Calculated properties

amorphous Al2O3/amorphous InGaZnO4 heterostructure, O atom (bonded to 1 H at 0.96 Å, 1 Zn at 2.01 Å and 2 In at 2.21 to 2.46 Å; bonded to the added H; 2.0 Å into the amorphous InGaZnO4 from the interface) at an O vacancy with added H (charge +3; 1.6 Å into the amorphous InGaZnO4 from the interface) in a stack by r2SCAN ΔSCF on HSE06 geometries (remark: atoms' shifts narrowly missed their lab check; one small model of the interface; includes a wider rearrangement of the stack; an unsure alignment; atoms move off their sites; the passivant doesn't stay bonded at the defect) -> ΔE_B(O 1s) relative to the same atom in the defect-free system 3.23 eV
free film of body-centred tetragonal (P42/mnm) GaN, bare, simple bulk/surface-energy estimate with no other terms by one-shot HSE06 on r2SCAN+rVV10 orbitals and geometries (remark: the same calculation in r2SCAN+rVV10 missed its lab check; rough under about 2 nm) -> thickness below which it is more stable than the wurtzite (P63mc) phase (at that phase's density) 1.6 nm
reaction Ni(EtCp)2* → Ni(cyclo[C(CHCH3)CHCHCHCH])(EtCp)* + H* on Al/Ni-terminated NiAl(110) precovered with 1.8 CH3CH(CH2)CH3 per nm², A = 1.64 nm² by harmonic transition-state theory on RPBE//rev-vdW-DF2 (remark: may be too fast, as any rise to the separated fragments isn't counted; the reactant is unbound in this method, so this means little) -> log10 k_fwd (s⁻¹) at 200 °C 5.0, log10 k_fwd (s⁻¹) at 300 °C 6.4, log10 k_fwd (s⁻¹) at 400 °C 7.4
SiO2 on Si(001) (model 3), Si vacancy with added 2 H (charge -1; spin moment 1 μB; 3.4 Å into the Si from the interface; nearest its centre are H at 1.0 Å, H at 1.0 Å and Si at 2.3 Å) in a stack by PBEsol on HSE06 geometries (remark: atoms' shifts narrowly missed their lab check; one small model of the interface) -> defect-induced O 1s BE shift in the initial-state approximation (one atom, 4.3 Å from the defect center) -0.29 eV, defect-induced O 1s BE shift in the initial-state approximation (one atom, 4.6 Å from the defect center) -0.35 eV
GeSi3 (P-4m2, No. 115), Mg_{Ge}, alloy with ordered site occupancies by DD-RSH-CAM (remark: a charge may not be stable; this method missed its lab check) -> double acceptor level (-1/-2) below E_c 0.19 eV
CH2C adsorbed on Al/Cu-terminated θ-CuAl2(101) by rev-vdW-DF2 (remark: the surface itself rearranges) -> closest C(ads)–Al(surf) contact 1.99 Å, closest C(ads)–Cu(surf) contact 2.11 Å, d(C–C) in the adsorbate 1.38 Å, d(C–H) in the adsorbate 1.10 Å
aqueous conversion of [Sn(C6H5O7)(OH)2(H2O)]⁻ (octahedral, singlet, ligand bound by 1 alcohol O and 2 carboxyl O, protonated at carboxyl O) to [Sn(C6H6O7)(OH)3(H2O)]⁻ (octahedral, singlet, ligand bound by 1 alcohol O and 1 carboxyl O, protonated at carboxyl O ×2), balanced by liquid water; ligand, in any protonation state: citrate by PBE0-D3(BJ)/SMD//B3LYP-D4 with no outer waters (remark: not checked against measurements) -> Gibbs energy change under standard-state conditions at 25 °C 30.1 kJ/mol
W (Pm-3n, No. 223), A15, tension ∥ [110], all other σ_ij = 0 by r²SCAN -> true stress at 15% elongation 33.7 GPa
zinc-blende InP (F-43m), P on In's site next to P on In's site, charge -2, C1 symmetry, local vibrational mode: the 8th highest of 10 found about its light atoms, mostly of atoms other than the defect's P and P, in a phonon gap by r²SCAN (remark: its lab check passed, but had no case like this; further local modes may be missing) -> vibrational frequency in the harmonic approximation 254 cm⁻¹
MgAl2O4 spinel, Ru_{i}, each chemical potential set to the energy per atom of the pure element by rev-vdW-DF2 with HSE06 band edges (remark: a lower state may be missing; not checked against measurements) -> formation energy ΔE_f with the Fermi level at the center of the bandgap 7.51 eV, preferred defect charge q with the electron chemical potential at mid-gap 2 e
Mo3Si (Pm-3n, No. 223), vanadium diffusion by exchange with a vacancy, substitutional on the Mo site, paired with V_Mo by r²SCAN -> Bader charge on V in the most stable configuration 0.86 e, μ(V) in the lowest-energy state 0 μB, ΔV_rel (ground state) -8.4 Å^3, shortest V-Mo distance in the lowest-energy state 2.40 Å, shortest V-Si distance in the lowest-energy state 2.70 Å
amorphous Al2O3 on amorphous SiO2, Si atom (bonded to 3 O at 1.61 to 1.64 Å and 1 Si at 2.44 Å; 1.4 Å from the defect's centre; 4.3 Å into the amorphous SiO2 from the interface) at an O vacancy (charge 0; 4.8 Å into the amorphous SiO2 from the interface) in a stack by HSE06 ΔSCF (remark: atoms' shifts narrowly missed their lab check; one small model of the interface; the frozen core made Si's shifts 12% too large in test molecules) -> ΔE_B(Si 2p) relative to the same atom in the defect-free system -0.61 eV
BN (F-43m, No. 216), Si_{B}, charge 0, spin 1/2, about C3v symmetry, nucleus: B with 4 N at 1.55 to 1.57 Å, 2.58 Å from the atom with the most spin, mean of 3 alike by HSE (remark: this charge is never the stable one; the cell is far too small for this state; in a test radical the isotropic part was over 25% off the all-electron value) -> smallest-magnitude ¹¹B A-tensor principal component -0.99 MHz, boron-11 HFC principal value (second largest in magnitude) -1.00 MHz, largest-magnitude principal value of the ¹¹B hyperfine tensor 1.06 MHz, core contribution to A_iso(¹¹B) -0.51 MHz
amorphous oxide of Ga and Zn in the atomic ratio 1:5, Zn atom (bonded to 4 O at 1.94 to 2.04 Å), non-defective cell, melt-quench realization 5 by LAK on r2SCAN geometries (remark: such values missed their lab check; a learned potential made the glass) -> nuclear quadrupole coupling constant C_Q of ⁶⁷Zn 21.0 MHz
the aqueous conversion of [MoO2(C2HO4)2(H2O)] (distorted octahedral, singlet, ligand bound by 3 carboxyl O, protonated at carboxyl O ×2) to [MoO2(C2HO4)2] (octahedral, singlet, ligand bound by 4 carboxyl O, protonated at carboxyl O ×2), balanced by liquid water; ligand, in any protonation state: oxalate by ωB97M-V/SMD//B3LYP-D4 with no outer waters (remark: not checked against measurements) -> Gibbs energy change under standard-state conditions at 25 °C -11.4 kJ/mol
gas-phase reaction of Ru(C6H6) with HF giving the oxidative-addition product RuH(C6H6)F by ωB97M-V//ωB97X-D3(BJ) (ωB97X-V for some structures) (remark: this method missed its lab check on transition metals' reaction enthalpies) -> ΔH of reaction at 298 K -151.9 kJ/mol, ΔG_rxn (100 °C, 1 bar) -100.6 kJ/mol, ΔG_rxn (200 °C, 1 bar) -86.2 kJ/mol, ΔG_rxn (300 °C, 1 bar) -71.8 kJ/mol, ΔG_rxn (400 °C, 1 bar) -57.5 kJ/mol
(110)-oriented MgF2 surface, ligand transfer F* + SOCl2 → Cl* + SOFCl, which hands Cl to a top Mg atom (originally bonded to 5 F), cell area 1.58 nm² by HSE06-D3(BJ)//r2SCAN+rVV10 (remark: r2SCAN+rVV10 missed its lab check on barriers; a lower path may exist; the product has a lower form) -> E_a,overall (largest rise from any state to a later one, incl. desorption) 2.14 eV
reaction 1/3 [CuCl]3(g) + 1/4 Si2H6(g) → Cu(s) + 1/2 SiCl2(g) + 3/4 H2(g) by ωB97M-V with measured sublimation enthalpies (remark: this method missed its lab check) -> enthalpy change of the reaction at 298 K -0.17 eV
amorphous InGaZnO4 of low density (4.75 g/cm³), In atom (neighbours O at 2.02, 2.11, 2.16 and 2.30 Å; H at 2.37 Å; nearest metal Zn at 2.80 Å; 2.32 Å from the defect) at an O vacancy holding one H (charge 0; as H on metal; the missing O was bonded to 3 In; nearest metals In at 2.2 Å, In at 2.3 Å, In at 2.4 Å, Zn at 3.2 Å and In at 3.7 Å) by HSE06 on r2SCAN geometries (remark: not checked against measurements; a learned potential made the glass; it may ionize in a larger cell; this method's Ga and In couplings were 30 to 70% too small in two measured radicals; the isotropic part lacks core polarization; this form is never the stable one in HSE06) -> a_iso(¹¹⁵In) 560 MHz, smallest-magnitude principal value of the ¹¹⁵In hyperfine tensor 511 MHz, middle eigenvalue of the In-115 hyperfine matrix (ordered by magnitude) 520 MHz, principal ¹¹⁵In hyperfine coupling constant of greatest magnitude 649 MHz
vacant O site with SH introduced, near the interface of amorphous SiO2 on amorphous InGaZnO4, at a depth of 1.3 Å in amorphous InGaZnO4 from interface 1 by r²SCAN (remark: one site in one model; a metastable level in HSE06; the glass itself may hold the carrier; the passivant doesn't stay bonded at the defect; includes a wider rearrangement of the stack; an unsure charge correction; the same calculation in HSE06 missed its lab check) -> thermodynamic transition level ε(+4/+3) relative to the valence band maximum of amorphous InGaZnO4 0.00 eV
bare Si(111) reconstructed 2×2 with adatoms and rest atoms, C atom (bonded to 2 C and O) of intact adsorbed acetylacetone (enol), coverage = 0.65/nm2 by r2SCAN ΔSCF on r2SCAN+rVV10 geometries (remark: the real surface's full reconstruction is left out; at best metastable, as a reacted form is lower; less sure, as electrons probably drifted into a level that the hole pulls down) -> C 1s binding energy (referenced to the vacuum level of the adsorbate-free surface, calibrated to one measured line) 290.71 eV
aqueous-phase scission of the germanium–oxygen bond in Ge(OH)3-OGe(OH)3 (a molecular model for GeO2) by the HF2⁻ ion, 1 extra explicit H2O, 1 M etchant, associative mechanism by PBE0-D3(BJ)/SMD//B3LYP-D4 (remark: this method missed its lab check; in ωB97M-V/SMD it lies below a neighboring minimum, so is no barrier from that side; with so few waters the separated reactants lie too high, so the etchant seems too reactive) -> TS2 free energy referenced to the free reactants (H-transfer step, T = 25 °C) 7.2 kJ/mol
Hf on Si's site near the interface of SiO2 on the polar faces of 4H-SiC, 2.5 Å into the amorphous SiO2 from interface 2, the C face, (000-1), of 4H-SiC against SiO2, at a site bonded to 1 C + 3 O by TASK (remark: one site in one model; includes a wider rearrangement of the stack; its rebonding leaves an atom further out short of a bond; the same calculation in HSE06 missed its lab check) -> Hubbard U of the defect level, U_eff, with q = +1 as the middle charge state 1.56 eV, Hubbard U of the defect level, U_eff, with q = 0 as the middle charge state -0.68 eV, Hubbard U of the defect level, U_eff, with q = -1 as the middle charge state 1.64 eV
amorphous Si3N4 with 4.3 F and 4.3 NH per nm², C atom (bonded to 2 H, O and C) of intact adsorbed EtOH, coverage 0.86 per nm² by r2SCAN on r2SCAN+rVV10 geometries (remark: one small patch, and a learned potential made the glass; the surface is metastable, as it has a lower form) -> Bader charge on C in the ground state 0.42 e, q_Bader(C) with the core hole (hole charge included) -0.62 e, Bader electrons gained by the adsorbate upon core-hole creation (overestimates the charge transfer) 0.14
Ni(111) (clean surface), ordered monolayer of the phosphonic acid C18H39O3P (R-PO(OH)2 → RPO3H* + ½ H2, R = octadecyl), molecular coverage 3.21 nm⁻², 1 per periodic cell by rev-vdW-DF2 -> gauche defect count of the molecular tails 0 per cell, avg. no. of bonds to substrate 2 per molecule, mean molecule–substrate oxygen–nickel bond distance 1.96 Å
HfZrO4 (Pc, No. 7), V_{O}–Ta_{Hf}, polar orthorhombic phase, Hf and Zr in alternate (001) planes, charge 0, spin 1/2, on the O site with 2 Hf and 2 Zr at a mean 2.19 Å, about C1 symmetry, nucleus: Zr with 6 O at 2.07 to 2.36 Å, 3.27 Å from the atom with the most spin by DD-PBE0 on HSE06 geometries -> Voronoi spin population of the atom 0.063 electrons
bixbyite In2O3 (Ia-3, No. 206), Cd_{In}, charge 0, spin 1/2, on the In site with 6 O at a mean 2.19 Å, about C2 symmetry, nucleus: O with 3 In at 2.15 to 2.20 Å and 1 Cd at 2.25 Å, 2.82 Å from the atom with the most spin, mean of 2 alike by HSE -> site-projected net spin of p character (PAW sphere) 0.137 electrons
TaN (P-62m, No. 189), Ge dissolved, Δμ_i ≤ 0 and vacancy E_f ≥ 0 as the only bounds on the rich limits, no limits from other compounds by optB86b-vdW on r2SCAN geometries (remark: not checked against measurements; may not be converged with the cell's size; this route is in doubt) -> activation energy for interstitial diffusion at equilibrium under Ta-rich conditions, referenced to the most stable site 7.77 eV, activation energy for interstitial diffusion at equilibrium under N-rich conditions, referenced to the most stable site 10.45 eV
AlSb (F-43m) with Se on 3.12% of the Sb sites (5.4×10²⁰ cm⁻³), periodic array of neutral dopants, at the undoped r2SCAN+rVV10 lattice, no spin-orbit coupling by r²SCAN (remark: not checked against measurements; its carriers are neither clearly free nor bound) -> E_V(doped) − E_V(undoped) with the host cores aligned -0.055 eV, valence-band-edge spectral weight after doping 97 %, fraction of the valence band edge state on selenium 0.8 %
cuprite Cu2O, H_{i}–Cl_{O}, net charge -2 e by r²SCAN (remark: such values missed their lab check) -> initial-state shift in O 1s core-electron binding energy (ΔCEBE) from its perfect-crystal value, for a single atom 2.2 Å from the defect center -2.33 eV, initial-state shift in O 1s core-electron binding energy (ΔCEBE) from its perfect-crystal value, for a single atom 3.2 Å from the defect center -1.39 eV, initial-state shift in O 1s core-electron binding energy (ΔCEBE) from its perfect-crystal value, for a single atom 4.9 Å from the defect center -1.24 eV
the reaction Mo(N(CH3)2)4(g) + 12 HCOOH(g) → Mo(s) + 7 CO2(g) + 10 CO(g) + 12 H2(g) + 3 CH4(g) + 4 NH3(g) by rev-vdW-DF2 (remark: this method missed its lab check, putting depositions too far uphill) -> ΔE_el for the reaction 8.59 eV, thermodynamic driving force as ΔG of reaction at 200 °C, each gas at 1 bar -9.04 eV, thermodynamic driving force as ΔG of reaction at 300 °C, each gas at 1 bar -12.06 eV, thermodynamic driving force as ΔG of reaction at 400 °C, each gas at 1 bar -15.09 eV
amorphous Ga-Zn oxide (Ga:Zn = 1:2), mean spectrum of 8 random O atoms, defect-free, quenched sample 1, 1 eV broadening, energy scale calibrated to ZnO's measured peak by r2SCAN with a full core hole (remark: such values missed their lab check; a learned potential made the glass) -> O K-edge absorption onset at a cross section of 0.25 Mb 532.51 eV, absorption-weighted mean photon energy ⟨E⟩ at the O K edge from 528 to 548 eV 538.68 eV, photon energy hν of the single maximum in the O K-edge photoabsorption cross-section 534.7 eV